crystal & symmetry & theory & mean bond length at the Ti site for 6-fold coordination [angstrom] \\
\hline
ordered Ti$_{0.5}$Zr$_{0.5}$S$_{2}$ & C2/c & HSE06+D3 & 2.428 \\